Calculated properties

formula	space group	system	functional	remark	magnetic moment per atom [Bohr magnetons per atom]
tetragonal MnCoPt3Pd3	P-4m2	-	PW91	-	0.93
orthorhombic Mn6Pt5Ni	Pmmm	-	SCAN	-	2.29
Na2CuVF6	P21/c	-	PBE+U	-	0.20
monoclinic Ca2FeNi3O8	Pc	-	PBE+U	-	0.57
trigonal YFeTeO6	P-31c	-	PBE+U	-	0.56
tetragonal CrN	I4/mmm	+2.4% shear strain between [100] and [001]	DFT (PBEsol)	-	0.00
Fe4O3F5	Cmcm	-	DFT (PBEsol)	not the ground state	1.32
HfMn3Fe3Ge6	P2	-	DFT (PBEsol)	-	0.74